First-principles data

crystal & space group & method & result \\
\hline
O$_{13}$Ti$_{8}$ & No. 148 & r²SCAN+U & stiffness matrix element C$_{11}$ 237 GPa; stiffness matrix element C$_{12}$ 118 GPa; stiffness matrix element C$_{13}$ 128 GPa; stiffness matrix element C$_{33}$ 242 GPa; stiffness matrix element C$_{44}$ 84.6 GPa; stiffness matrix element C$_{14}$ 11.1 GPa \\
MnGa2MoO8 & Cmmm & r²SCAN+U & stiffness matrix element C$_{44}$ 99.0 GPa; stiffness matrix element C$_{55}$ 126 GPa; stiffness matrix element C$_{66}$ 37.8 GPa \\
VRhPd & I4mm & r2SCAN & stiffness matrix element C$_{11}$ 350 GPa; stiffness matrix element C$_{12}$ 85.7 GPa; stiffness matrix element C$_{13}$ 155 GPa; stiffness matrix element C$_{33}$ 309 GPa; stiffness matrix element C$_{44}$ 102 GPa; stiffness matrix element C$_{66}$ 40.7 GPa \\
Mg$_{2}$RhZn & No. 63 & r2SCAN & stiffness matrix element C$_{44}$ 52.5 GPa; stiffness matrix element C$_{55}$ 23.1 GPa; stiffness matrix element C$_{66}$ 33.5 GPa \\
Ca$_{3}$In$_{2}$Si$_{4}$ & No. 12 & r2SCAN & stiffness matrix element C$_{11}$ 59.0 GPa; stiffness matrix element C$_{12}$ 54.9 GPa; stiffness matrix element C$_{13}$ 25.7 GPa; stiffness matrix element C$_{22}$ 111 GPa; stiffness matrix element C$_{23}$ 28.9 GPa; stiffness matrix element C$_{33}$ 104 GPa \\
Ca$_{2}$Ge$_{2}$OSc$_{2}$ & No. 139 & r2SCAN & stiffness matrix element C$_{11}$ 165 GPa; stiffness matrix element C$_{12}$ 52.2 GPa; stiffness matrix element C$_{13}$ 30.7 GPa; stiffness matrix element C$_{33}$ 120 GPa; stiffness matrix element C$_{44}$ 45.3 GPa; stiffness matrix element C$_{66}$ 78.9 GPa \\
O$_{9}$ScV$_{3}$ & No. 15 & r2SCAN & stiffness matrix element C$_{46}$ 1.6 GPa \\
Ge3AsTe6 & P21/m & r²SCAN+rVV10 & stiffness matrix element C$_{11}$ 42.7 GPa; stiffness matrix element C$_{12}$ 28.6 GPa; stiffness matrix element C$_{13}$ 19.4 GPa; stiffness matrix element C$_{22}$ 72.6 GPa; stiffness matrix element C$_{23}$ 16.4 GPa; stiffness matrix element C$_{33}$ 31.4 GPa \\
CoGa$_{3}$Rh$_{2}$ & No. 123 & r2SCAN & stiffness matrix element C$_{11}$ 300 GPa; stiffness matrix element C$_{12}$ 143 GPa; stiffness matrix element C$_{13}$ 152 GPa; stiffness matrix element C$_{33}$ 271 GPa; stiffness matrix element C$_{44}$ 97.6 GPa; stiffness matrix element C$_{66}$ 93.2 GPa \\
Nd$_{2}$O$_{7}$Zr$_{2}$ & No. 227 & r2SCAN & stiffness matrix element C$_{11}$ 299 GPa; stiffness matrix element C$_{12}$ 114 GPa; stiffness matrix element C$_{44}$ 95.6 GPa \\
Sr2CoIrO6 & P-1 & r²SCAN+U & stiffness matrix element C$_{45}$ -12.4 GPa; stiffness matrix element C$_{46}$ 1.9 GPa; stiffness matrix element C$_{56}$ 4.6 GPa \\
Cu$_{4}$In$_{2}$ScTi & No. 123 & r2SCAN & stiffness matrix element C$_{11}$ 218 GPa; stiffness matrix element C$_{12}$ 40.3 GPa; stiffness matrix element C$_{13}$ 102 GPa; stiffness matrix element C$_{33}$ 158 GPa; stiffness matrix element C$_{44}$ 87.4 GPa; stiffness matrix element C$_{66}$ 27.3 GPa \\
Fe$_{5}$Mo$_{4}$O$_{30}$Sr$_{10}$W & No. 2 & r²SCAN+U & stiffness matrix element C$_{11}$ 247 GPa; stiffness matrix element C$_{12}$ 133 GPa; stiffness matrix element C$_{13}$ 88.0 GPa; stiffness matrix element C$_{22}$ 251 GPa; stiffness matrix element C$_{23}$ 135 GPa; stiffness matrix element C$_{33}$ 243 GPa \\
Bi$_{3}$InLaMg & No. 11 & r²SCAN+rVV10 & stiffness matrix element C$_{11}$ 70.2 GPa; stiffness matrix element C$_{12}$ 36.7 GPa; stiffness matrix element C$_{13}$ 17.8 GPa; stiffness matrix element C$_{22}$ 75.4 GPa; stiffness matrix element C$_{23}$ 31.4 GPa; stiffness matrix element C$_{33}$ 48.4 GPa \\
Ba$_{3}$GaGe$_{3}$ & No. 44 & r2SCAN & stiffness matrix element C$_{44}$ 22.2 GPa; stiffness matrix element C$_{55}$ 14.1 GPa; stiffness matrix element C$_{66}$ 37.4 GPa \\
Cu$_{2}$GaInSe$_{4}$ & No. 82 & r2SCAN & stiffness matrix element C$_{16}$ 0.6 GPa \\
Ba2LaGaS5 & P-1 & r²SCAN+rVV10 & stiffness matrix element C$_{11}$ 58.2 GPa; stiffness matrix element C$_{12}$ 27.8 GPa; stiffness matrix element C$_{13}$ 24.8 GPa; stiffness matrix element C$_{22}$ 84.1 GPa; stiffness matrix element C$_{23}$ 26.6 GPa; stiffness matrix element C$_{33}$ 66.0 GPa \\
PdTiSe4 & P2/m & r²SCAN+rVV10 & stiffness matrix element C$_{44}$ 11.9 GPa; stiffness matrix element C$_{55}$ 12.9 GPa; stiffness matrix element C$_{66}$ 30.7 GPa; stiffness matrix element C$_{15}$ -8.5 GPa; stiffness matrix element C$_{25}$ 5.2 GPa; stiffness matrix element C$_{35}$ -0.3 GPa \\
AlSiO3(OH) & P21/c & r2SCAN & stiffness matrix element C$_{11}$ 261 GPa; stiffness matrix element C$_{12}$ 2.0 GPa; stiffness matrix element C$_{13}$ 169 GPa; stiffness matrix element C$_{22}$ 212 GPa; stiffness matrix element C$_{23}$ 123 GPa; stiffness matrix element C$_{33}$ 498 GPa \\
HfInPd & No. 190 & r2SCAN & stiffness matrix element C$_{11}$ 226 GPa; stiffness matrix element C$_{12}$ 104 GPa; stiffness matrix element C$_{13}$ 109 GPa; stiffness matrix element C$_{33}$ 182 GPa; stiffness matrix element C$_{44}$ 84.9 GPa \\
Mn$_{2}$NbTi & No. 225 & r2SCAN & stiffness matrix element C$_{11}$ 357 GPa; stiffness matrix element C$_{12}$ 99.9 GPa; stiffness matrix element C$_{44}$ 54.4 GPa \\
Cl$_{4}$Gd$_{2}$S & No. 15 & r2SCAN & stiffness matrix element C$_{11}$ 62.7 GPa; stiffness matrix element C$_{12}$ 34.2 GPa; stiffness matrix element C$_{13}$ 40.8 GPa; stiffness matrix element C$_{22}$ 77.2 GPa; stiffness matrix element C$_{23}$ 45.3 GPa; stiffness matrix element C$_{33}$ 95.1 GPa \\
In$_{2}$P$_{2}$S$_{6}$ & No. 7 & r²SCAN+rVV10 & stiffness matrix element C$_{46}$ 0.8 GPa \\
CoHf$_{2}$Ni & No. 38 & r2SCAN & stiffness matrix element C$_{44}$ 11.4 GPa; stiffness matrix element C$_{55}$ 68.7 GPa; stiffness matrix element C$_{66}$ 84.1 GPa \\
Al$_{2}$Ir & No. 63 & r2SCAN & stiffness matrix element C$_{11}$ 302 GPa; stiffness matrix element C$_{12}$ 124 GPa; stiffness matrix element C$_{13}$ 127 GPa; stiffness matrix element C$_{22}$ 347 GPa; stiffness matrix element C$_{23}$ 70.7 GPa; stiffness matrix element C$_{33}$ 347 GPa \\
Y2CoPtO6 & P21/c & r²SCAN+U & stiffness matrix element C$_{46}$ 4.4 GPa \\
LaPdY & No. 14 & r2SCAN & stiffness matrix element C$_{46}$ -0.2 GPa \\
BrGaGe & No. 63 & r²SCAN+rVV10 & stiffness matrix element C$_{11}$ 102 GPa; stiffness matrix element C$_{12}$ 11.5 GPa; stiffness matrix element C$_{13}$ 5.0 GPa; stiffness matrix element C$_{22}$ 26.0 GPa; stiffness matrix element C$_{23}$ 18.1 GPa; stiffness matrix element C$_{33}$ 78.9 GPa \\
F$_{5}$Pt & No. 15 & r²SCAN+rVV10 & stiffness matrix element C$_{46}$ 1.2 GPa \\
AlCuLaPd & No. 160 & r2SCAN & stiffness matrix element C$_{11}$ 142 GPa; stiffness matrix element C$_{12}$ 59.5 GPa; stiffness matrix element C$_{13}$ 56.2 GPa; stiffness matrix element C$_{33}$ 106 GPa; stiffness matrix element C$_{44}$ 19.5 GPa; stiffness matrix element C$_{14}$ -5.0 GPa \\
BiCa$_{4}$NTe & No. 63 & r²SCAN+rVV10 & stiffness matrix element C$_{11}$ 104 GPa; stiffness matrix element C$_{12}$ 22.7 GPa; stiffness matrix element C$_{13}$ 22.7 GPa; stiffness matrix element C$_{22}$ 103 GPa; stiffness matrix element C$_{23}$ 23.3 GPa; stiffness matrix element C$_{33}$ 103 GPa \\
MnNiSb$_{4}$ & No. 10 & r2SCAN & stiffness matrix element C$_{44}$ 34.1 GPa; stiffness matrix element C$_{55}$ 61.6 GPa; stiffness matrix element C$_{66}$ 48.8 GPa; stiffness matrix element C$_{15}$ -5.8 GPa; stiffness matrix element C$_{25}$ 0.2 GPa; stiffness matrix element C$_{35}$ 4.6 GPa \\